DFT results

When ScRh2NiB [P4/mmm] (+3% biaxial strain in the (110) plane) is calculated with r2SCAN, the strain component in the direction normal to (110) is -2.143 %.
We ran HSE06 on monoclinic TaNb2N (tantalum niobium nitride) [C2/m, monoclinic] and found that its formation energy is -0.7 eV per atom.
When rhombohedral intermetallic MoPd2 [R-3m, rhombohedral] is calculated with BEEF-vdW, the near-Fermi-level density of states (DOS, window half-width ≈ 0.2 eV) is 1.091 states/eV per atom and the Fermi-surface average of v_F is 3.978 10⁵ m/s.
When tetragonal GeLi2MoN4 [I-4, tetragonal] is calculated with MACE-MPA-0 (machine-learned potential), the formation energy is -0.5 eV per atom.
We ran PBEsol on O2Ti-II (+1.2% [010] uniaxial strain) and found that its elastic strain energy is 0.940 meV atom⁻¹ and its uniaxial stress (tension positive) is 2.463 GPa.
When tetragonal GaAlN2 (gallium aluminum nitride) [P4/mmm, tetragonal] ((100) plane strained biaxially by -1%) is calculated with r2SCAN, the mean atomic volume is 9 Å^3/atom.
We ran PBEsol on Ir2CdAl [P4/mmm] and found that its formation energy is -0.4 eV per atom.
We ran r2SCAN on Y2LuAlO6 [R-3] (on the lattice of La2LuAlO6) and found that its avg. NN distance r_NN is 2.049 Å and its average Y-site bond length (3 nearest neighbors) is 2.266 Å.
We ran HSE06 on tetragonal SrBaO2 (strontium barium oxide) [I4_1/amd, tetragonal] and found that its computed bandgap energy is 3.8 eV.
When trigonal CaMg5P4 (calcium magnesium phosphide) [P-3m1, trigonal] is calculated with HSE06, the computed bandgap energy is 2.0 eV.
We ran LAK on tetragonal intermetallic Mg2AuAg [P4/mmm, tetragonal] and found that its near-Fermi-level density of states (DOS, window half-width ≈ 0.2 eV) is 0.277 states/eV per atom, its Fermi-surface average of v_F is 12.17 10⁵ m/s and its energy relative to the Fm-3m phase is 18.80 meV atom⁻¹.
When tetragonal intermetallic Mg4NiCu [I422, tetragonal] is calculated with HSE06, the computed bandgap energy is 0.0 eV.